Calculated properties

Task: estimate the DFT (r2SCAN) result for rhombohedral RhLi4H6 (space group R-3c).
Answer: D(E_F) 0.19 per eV per atom

Q: What does DFT (r2SCAN) give for orthorhombic CuPt2La2 (space group Immm)?
A: The D(E_F) is 0.72 per eV per atom.

Q: What does DFT (r2SCAN) give for hexagonal Al2PtRhTi2 (space group P-6m2)?
A: The D(E_F) is 0.59 per eV per atom.

Q: What does DFT (r2SCAN) give for TlCu6O8I (space group Fm-3m)?
A: The D(E_F) is 0.25 per eV per atom.

Task: estimate the DFT (r2SCAN) result for hexagonal In6MgCa (space group P-6m2).
Answer: D(E_F) 0.45 per eV per atom

Q: What does DFT (r2SCAN) give for orthorhombic Ga4Pd4La3 (space group Immm)?
A: The D(E_F) is 0.49 per eV per atom.

Q: What does r²SCAN+rVV10 give for monoclinic Y4PTe2Se (space group P2/m)?
A: The D(E_F) is 0.37 per eV per atom.

Task: estimate the DFT (r2SCAN) result for cubic CuPdMgY (space group F-43m).
Answer: D(E_F) 0.62 per eV per atom

Q: What does DFT (r2SCAN) give for cubic Co2TaMg (space group Fm-3m)?
A: The D(E_F) is 0.28 per eV per atom.

Task: estimate the DFT (r2SCAN) result for trigonal Sn2TaTi3C2 (space group P3m1).
Answer: D(E_F) 0.46 per eV per atom

Task: estimate the DFT (r2SCAN) result for hexagonal AuMg2 (space group P-62m).
Answer: D(E_F) 0.27 per eV per atom

Q: What does DFT (r2SCAN) give for hexagonal Ga3Ag6Ca2 (space group P-62m)?
A: The D(E_F) is 0.40 per eV per atom.

Task: estimate the DFT (r2SCAN) result for Sc2Zr2BiAs (space group I4mm).
Answer: D(E_F) 1.00 per eV per atom

Q: What does DFT (r2SCAN) give for cubic Zn6AuPtBa2 (space group Fm-3m)?
A: The D(E_F) is 0.54 per eV per atom.

Q: What does DFT (r2SCAN) give for orthorhombic Ba3Si2N4 (space group Imma)?
A: The D(E_F) is 0.25 per eV per atom.

Task: estimate the DFT (r2SCAN) result for HfNb2AlC2 (space group P63/mmc).
Answer: D(E_F) 0.25 per eV per atom